DFT results

UReB₄ (uranium rhenium boride) in Cmmm, (010) facet, 13.9 Å film | DFT-r2SCAN | surface energy 2.8 J/m2